Simulation summary

At the hybrid DFT (HSE06) level, H<sub>S</sub> in ordered GeSe<sub>0.75</sub>S<sub>0.25</sub> (P-1) (ordered alloy, chemical potentials referenced to the elemental phases) (remark: not checked against measurements) shows a defect formation energy with E<sub>F</sub> halfway between the VBM and CBM of 2.26 eV, a thermodynamically stable charge state at E<sub>F</sub> = E<sub>VBM</sub> + E<sub>g</sub>/2 of 1 e, a defect formation energy at the valence band maximum (q = +1) of 1.53 eV and a defect formation energy at the valence band maximum (q = -1) of 3.17 eV.
At the r²SCAN with HSE06 band edges level, Ag<sub>i</sub> in BN (F-43m) (Δμ<sub>i</sub> = 0 for all elements, relative to the elemental phases) (remark: a lower state may be missing; not converged with the cell's size; the guest may have taken a host atom's site; not checked against measurements) shows a defect formation energy with E<sub>F</sub> halfway between the VBM and CBM of 19.68 eV and a thermodynamically stable charge state at E<sub>F</sub> = E<sub>VBM</sub> + E<sub>g</sub>/2 of 1 e.
According to r²SCAN+rVV10 with HSE06 band edges, Fe<sub>Zn</sub> in ordered Mg<sub>0.5</sub>Zn<sub>0.5</sub>Se (P-4m2) (ordered alloy, chemical potentials referenced to the elemental phases) (remark: not checked against measurements) has a defect formation energy with E<sub>F</sub> halfway between the VBM and CBM of 1.21 eV and a thermodynamically stable charge state at E<sub>F</sub> = E<sub>VBM</sub> + E<sub>g</sub>/2 of 0.00 e.
At the r²SCAN with HSE06 band edges level, Zr<sub>Zn</sub> in ordered ZnSe<sub>0.25</sub>S<sub>0.75</sub> (P-43m) (ordered alloy, chemical potentials referenced to the elemental phases) (remark: not checked against measurements) shows a defect formation energy with E<sub>F</sub> halfway between the VBM and CBM of -0.07 eV and a thermodynamically stable charge state at E<sub>F</sub> = E<sub>VBM</sub> + E<sub>g</sub>/2 of 2 e.
At the hybrid DFT (HSE06) level, Cd on Al's site in InAlP2 (P-4m2) (with the pure elements as reservoirs) (remark: not checked against measurements) shows a defect formation energy with E<sub>F</sub> halfway between the VBM and CBM of 1.32 eV, a thermodynamically stable charge state at E<sub>F</sub> = E<sub>VBM</sub> + E<sub>g</sub>/2 of -1 e, a defect formation energy at the valence band maximum (q = 0) of 2.25 eV and a defect formation energy at the valence band maximum (q = -1) of 2.45 eV.
At the r²SCAN with HSE06 band edges level, Si on In's site in InAl3As4 (P-43m) (an ordered alloy, with the pure elements as reservoirs) (remark: not checked against measurements) shows a defect formation energy with E<sub>F</sub> halfway between the VBM and CBM of 0.87 eV and a thermodynamically stable charge state at E<sub>F</sub> = E<sub>VBM</sub> + E<sub>g</sub>/2 of 1 e.
At the rev-vdW-DF2 with HSE06 band edges level, Rh<sub>Cu</sub> in Cu<sub>2</sub>O (Pn-3m) (Δμ<sub>i</sub> = 0 for all elements, relative to the elemental phases) (remark: not checked against measurements) shows a defect formation energy with E<sub>F</sub> halfway between the VBM and CBM of 1.44 eV and a thermodynamically stable charge state at E<sub>F</sub> = E<sub>VBM</sub> + E<sub>g</sub>/2 of 0.00 e.
According to rev-vdW-DF2 with HSE06 band edges, K<sub>i</sub> in ordered Ga<sub>0.75</sub>Al<sub>0.25</sub>P (P-43m) (ordered alloy, chemical potentials referenced to the elemental phases) (remark: a lower state may be missing; not checked against measurements) has a defect formation energy with E<sub>F</sub> halfway between the VBM and CBM of 3.37 eV and a thermodynamically stable charge state at E<sub>F</sub> = E<sub>VBM</sub> + E<sub>g</sub>/2 of 1 e.